Calculated properties

| Compound | Symmetry | Method | Root-mean-square Fermi velocity [×10⁶ m/s] | Allen–Dynes logarithmically averaged phonon energy [meV] | Allen–Dynes root-mean-square phonon frequency ω2 [meV] | Eliashberg function moment 2∫ω α²F(ω) dω [meV²] | λ-weighted median phonon energy [meV] | Phonon cutoff energy [meV] |
|---|---|---|---|---|---|---|---|---|
| PdSbSe | P213 | DFT-r2SCAN | 0.36 | 14 | 17 | 120 | 15 | 24 |